underdense amorphous InGaZnO₄ of density 5.53 g/cm³, In atom (neighbours O at 2.11, 2.12, 2.13 and 2.26 Å; nearest metal In at 3.05 Å; 2.15 Å from the defect) with the most spin in its sphere at an O vacancy (charge +1; the missing O was bonded to 2 In and 1 Ga; nearest metals In at 1.9 Å, In at 2.2 Å, Ga at 2.9 Å, Ga at 3.2 Å and Zn at 3.2 Å) by r²SCAN (remark: a learned potential made the glass; this form is never the stable one in HSE06) => net s spin on the atom (in its PAW sphere) 0.082 electrons, net p spin on the atom (in its PAW sphere) 0.060 electrons, net d spin on the atom (in its PAW sphere) 0.009 electrons